First-principles data

Calculations on a boron dopant on a silicon site (B_{Si}) (site 2 of 2) in ordered Ge0.25Si0.75O2 in Cmmm (substitution level 1/6) with DFT-r2SCAN yield a lattice constant a of 6.029 Å, a lattice constant b of 6.004 Å, a lattice constant c of 5.468 Å, a mean distance from the doped site to its 6 nearest neighbours of 1.892 Å and a change in volume per atom of 0.978 %.